An atomically thin sheet of gallium telluride (GaTe) was studied in DFT (PBE), where its ionization energy equals 5.31 eV.

Within PBE+D4, an atomically thin sheet of arsenic trisulfide (As₂S₃) (+2% in-plane uniaxial strain perpendicular to the shortest lattice vector) is found to have an ionization energy of 5.74 eV.

An atomically thin sheet of phosphorus triiodide (PI₃) was studied in HSE06 hybrid DFT, where its ionization energy equals 6.54 eV.

Within PBE0@PBE, a sheet of PbSeO3 is found to have an ionization energy of 7.18 eV.

An atomically thin sheet of indium monotelluride (InTe) was studied in revPBE+SOC, where its ionization energy equals 5.19 eV.

An atomically thin sheet of antimony telluride (Sb₂Te₃) was studied in DFT (PBEsol), where its ionization energy equals 4.96 eV.

Within DFT (PBEsol), an atomically thin sheet of SbNbC₂ (remark: doubtful) is found to have an ionization energy of 5.89 eV.

An atomically thin sheet of SnSeS (isotropic in-plane strain of +3%) was studied in RPBE, where its ionization energy equals 6.39 eV.